Computed values

| formula | space group | system | functional | defect formation energy [eV] |
|---|---|---|---|---|
| Si₅C₃Ge₂ | Cm, monoclinic | neutral Ge_Si (site 1 of 5), 30-atom cell, from the pure elements | PET-OMAD-S (machine-learned potential) | 0.6 |